* LiBiSnCl<sub>6</sub> (space group P-31c), Sn-119 Moessbauer spectrometry: r2SCAN+rVV10 isomer shift against CaSnO3 or SnO2 (Sn) 4.37 mm/s, quadrupole splitting (Sn) -0.01 mm/s, field gradient Vzz (Sn) 0.131 ×10²¹ V/m², field gradient's asymmetry (Sn) 0.00
* Rh<sub>2</sub>Pt<sub>6</sub>Sn (space group P4<sub>2</sub>/mnm), Sn-119 Moessbauer spectrometry: DFT (r2SCAN) isomer shift against CaSnO3 or SnO2 (Sn) 1.05 mm/s, quadrupole splitting (Sn) -0.31 mm/s, field gradient Vzz (Sn) 3.62 ×10²¹ V/m², field gradient's asymmetry (Sn) 0.53